First-principles data

When the reaction P(SiH3)3(g) → P(SiH3)2* + SiH3* (dissociative adsorption; P(SiH3)2 goes to the Si adatom and SiH3 to the Si rest atom) at an adatom and the nearest rest atom (bare Si and bare Si) on clean Si(111)-2×2 with adatoms (1.54 nm² cell) is calculated with r2SCAN+rVV10, the new P-Si bond length in the product is 2.25 Å and the Si-Si bond length of the newly formed bond in the product is 2.35 Å.